Computed values

According to r2SCAN, a Ga atom (neighbours O at 1.81, 1.81, 1.85 and 1.94 Å; nearest metal Zn at 3.02 Å; 2.34 Å from the defect) at interstitial H (charge +1; as a hydroxyl; nearest metals Ga at 2.3 Å, Zn at 2.6 Å, In at 2.6 Å, Zn at 3.1 Å and Zn at 3.4 Å) in low-density non-crystalline InGaZnO₄ (mass density 5.24 g/cm³) (remark: such values missed their lab check; a learned potential made the glass) has a ⁷¹Ga C_Q of 22.1 MHz and an electric field gradient asymmetry parameter of 0.19.